Computed values

formula	case	functional	remark	⁶⁷Zn quadrupole coupling C_Q (eQV_zz/h) [MHz]	EFG asymmetry parameter η
Ga-Zn-O in the amorphous phase (Ga:Zn at. ratio 1:1)	Zn atom (neighbours O at 1.95, 2.09, 2.14 and 2.46 Å; H at 1.67 Å; nearest metal Zn at 2.88 Å; 1.67 Å from the defect) at an O vacancy holding one H (charge +1; as H on metal; the missing O was bonded to 1 Ga and 2 Zn; nearest metals Zn at 1.7 Å, Zn at 2.0 Å, Ga at 2.9 Å, Ga at 3.0 Å and Ga at 3.4 Å)	LAK on r2SCAN geometries	such values missed their lab check; a learned potential made the glass	16.0	0.80